[r2SCAN] Rb2NbO3F [No. 107] (remark: without LO-TO splitting): top optical phonon = 794 cm-1
[MACE-MPA-0+D3(BJ) (machine-learned potential)] CaMgVI6 (calcium magnesium vanadium iodide) [No. 149], (0001) in-plane biaxial strain of +1% (remark: without LO-TO splitting): top optical phonon = 231 cm-1